Ag1 Bi1 K2 Sb2 [P-4m2, #115] was studied in PET-MAD-S 1.6 (machine-learned potential) (remark: doubtful: it relaxed to a cell whose proportions differ from the given one's by over 8%; without LO-TO splitting), where its highest zone-center phonon frequency equals 126 cm⁻¹.
Within MACE-MPA-0 (machine-learned potential), rock-salt ScSe [Fm-3m, #225] (+2.4% axial strain along [111] at fixed cross-section) (remark: without LO-TO splitting) is found to have a highest zone-center phonon frequency of 182 cm⁻¹.
L10 PtZn (-3.6% biaxial strain parallel to (001), zero out-of-plane strain) was studied in MACE-MPA-0 (machine-learned potential) (remark: without LO-TO splitting), where its highest zone-center phonon frequency equals 226 cm⁻¹.
Al1 As2 In2 Sb1 [Imm2, #44] was studied in LDA (remark: without LO-TO splitting), where its highest zone-center phonon frequency equals 334 cm⁻¹.
Within SevenNet-l3i5 (machine-learned potential), Nb5Al2C3 [R-3m] (remark: without LO-TO splitting) is found to have a highest zone-center phonon frequency of 600 cm⁻¹.
Within Stillinger-Weber (force field), Cd5 Hg1 S5 Se1 [P3m1, #156] (remark: without LO-TO splitting) is found to have a highest zone-center phonon frequency of 377 cm⁻¹.
zinc-blende AlP [F-43m] was studied in PBEsol (remark: without LO-TO splitting), where its highest zone-center phonon frequency equals 435 cm⁻¹. Experiment gives it a zone-centre TO phonon of 439 cm⁻¹ (sphalerite, 298 K).
Ag1 Cl2 Cu1 [R3m, #160] (pressurized to 6 GPa) was studied in PBE (remark: without LO-TO splitting), where its highest zone-center phonon frequency equals 319 cm⁻¹.
In2 O5 Pb2 [Ima2, #46] was studied in SevenNet-0+D3(BJ) (machine-learned potential) (remark: without LO-TO splitting), where its highest zone-center phonon frequency equals 601 cm⁻¹.
Within PET-OMat-S (machine-learned potential), Pb3 S6 W1 [Fm-3m, #225] (remark: without LO-TO splitting) is found to have a highest zone-center phonon frequency of 432 cm⁻¹.
Within MACE-MPA-0 (machine-learned potential), MgCdZnO3 [Cm] (remark: without LO-TO splitting) is found to have a highest zone-center phonon frequency of 498 cm⁻¹.
Hf1 O8 Ti1 Zr2 [Immm, #71] was studied in PBE (remark: without LO-TO splitting), where its highest zone-center phonon frequency equals 763 cm⁻¹.